First-principles data

[r2SCAN+rVV10] α-cristobalite SiO2(101) surface with 4.9 single silanol groups per nm², In atom (bonded to 3 Br, and to O of the surface) of intact adsorbed InBr3, adsorbate coverage of 0.61 per nm²: shortest bond length In-Br = 2.45 Å, longest bond length In-Br = 2.49 Å, bond length In-O (to the surface) = 2.23 Å, height above the adsorbate-free surface's top heavy atom = 2.1 Å